Calculated properties

compound  system  functional  remark  ΔH$_f$ (E$_F$ = E$_{VBM}$ + E$_g$/2) [eV]
tetragonal perovskite TiBaO$_3$  ruthenium replacing titanium, in the growth that favours it most  r2SCAN with HSE06 band edges  By its imaginary polar vibration the perfect crystal would distort at 0 K, and these numbers are for the undistorted form  -0.11